DFT results

With r2SCAN, we obtain for WAs₂ [Cmc2₁] a ρλ along the worst axis of 99.6 ×10⁻¹⁶ Ω m². Calculations on TaTi₃Se₈ [R-3m] with r2SCAN+rVV10 yield a ρλ along the worst axis of 137 ×10⁻¹⁶ Ω m². Calculations on AlAu₄Li₃ [I4/mmm] with r2SCAN yield a ρλ along the worst axis of 10.4 ×10⁻¹⁶ Ω m². With r2SCAN, we obtain for Zr3Ni2Ga4 [C2/m] a ρλ along the worst axis of 37.4 ×10⁻¹⁶ Ω m². With r2SCAN, we obtain for Ba4Ag3 [R-3m] a ρλ along the worst axis of 24.5 ×10⁻¹⁶ Ω m². With r2SCAN, we obtain for V4Mo3Cr [P4/mmm] a ρλ along the worst axis of 11.5 ×10⁻¹⁶ Ω m² and a spin polarization of the current of 1 %. With r2SCAN, we obtain for In₂Zr₄N [I4₁/amd] a ρλ along the worst axis of 41.6 ×10⁻¹⁶ Ω m². Calculations on Ga₅CuLa₆ [Cmmm] with r2SCAN yield a ρλ along the worst axis of 29.5 ×10⁻¹⁶ Ω m².